Q: What does HSE06 give for carbon in place of silicon close to where SiO<sub>2</sub> meets the polar surfaces of the 4H polytype of SiC (amorphous SiO<sub>2</sub> on 4H-SiC(0001) (Si face), interface no. 1, 4.9 Å from the interface into the SiO<sub>2</sub>, site with 4 O nearest neighbours) (remark: one site in one model)?
A: The total spin magnetic moment (q = 0) is 0.00 μB, the shortest bond length of the C atom, to O, charge state 0 is 1.374 Å and the q<sub>IAO</sub>(C), charge state 0 is 0.81 e.